DFT results

| Formula | Space group | Functional | Result |
|---|---|---|---|
| Sc2SnGeO7 | Cm, no. 8 | PBEsol | calculated VBM–CBM gap 3.52 eV |
| Li2HfZn3 | P4/mmm, no. 123 | PBEsol | density of states within about 0.2 eV of the Fermi energy 0.502 states/eV per atom |
| MgScTi | P4/nmm, no. 129 | HISS | calculated VBM–CBM gap 0.00 eV |
| ZrGeS3Se | Cmc21, no. 36 | vdW-DF3-opt1 | mean atomic volume 22.0 Å3/atom |